SevenNet-l3i5 (machine-learned potential) run on Ta₆MoRh in Cmmm finished: formation energy per atom = -0.15 eV/atom
r2SCAN run on BaZrN₂ in P4/nmm finished: formation energy per atom = -1.54 eV/atom
TM run on ScInS₂ in R3̄m finished: formation energy per atom = -1.38 eV/atom
SCAN run on TiRhAl₅ in P4/mmm finished: formation energy per atom = -0.65 eV/atom